## CrPI (space group R3m), sheet, 2 layers
DFT-LDA results
density of states N(E) averaged over approximately EF ± 0.2 eV: 0.607 states/eV per atom
spin polarization around the Fermi energy: 97.60 %
maximum atom-resolved spin moment: 2.699 Bohr magnetons

## trigonal CoAgSb2(10-10) (space group P-3m1), 10.4 Å thick layer
DFT-LDA results
E_surf: 0.94 J m⁻²